Computed values

compound, symmetry, method, result
Pb2YTaO6, C2/m, r2SCAN, electron density of states mass 0.37 m_e; effective density of conduction states at 300 K 5.7e+18 per cm³; distance to the next conduction band 1.31 eV; hole mass 0.92 m_e; hole density of states mass 1.4 m_e; effective density of valence states at 300 K 4.1e+19 per cm³
Zr3Zn2, P4/mmm, r2SCAN, states at the Fermi level 0.55 per eV per atom
Cs2YGaI6, Fm-3m, r²SCAN+rVV10, nearest neighbours (Y–I) 3.00 Å; nearest neighbours (Ga–I) 3.11 Å; nearest neighbours (Cs–I) 4.32 Å
HfNiAl3, Pnma, r2SCAN, quadrupole coupling size (Ni) 11.2 MHz; highest NQR line (Ni) 5.71 MHz
RbLi6(BO3)2F, Pnma, r2SCAN, electron effective mass 0.63 m_e
Sm6Co2Ga, Immm, r2SCAN, mean Bader basin volume (Sm) 25.0 Å³; mean Bader basin volume (Co) 23.8 Å³; mean Bader basin volume (Ga) 35.0 Å³
TaFeRuIr, Pmmm, r2SCAN, magnetic moment 0.00 μB/atom
copper cobalt sulfide, Fd-3m, r2SCAN, permittivity at 633 nm (ε1) 11; permittivity at 633 nm (ε2) 16
Sr2Sn3Ge, Imm2, r2SCAN, mean interband ε2 from 800 to 2500 nm 22
barium zinc oxysulfide, P3m1, r2SCAN, electron density of states mass 0.31 m_e; effective density of conduction states at 300 K 4.3e+18 per cm³; distance to the next conduction band 1.80 eV; hole mass 1.1 m_e; hole density of states mass 1.7 m_e; effective density of valence states at 300 K 5.5e+19 per cm³
Ti4Mn3Ru, P4/mmm, r2SCAN, bulk modulus 119 GPa
YIr4Ge6, I-42m, r2SCAN, reflectance (450 nm) 46 %; reflectance (550 nm) 44 %; reflectance (633 nm) 42 %; reflectance (650 nm) 41 %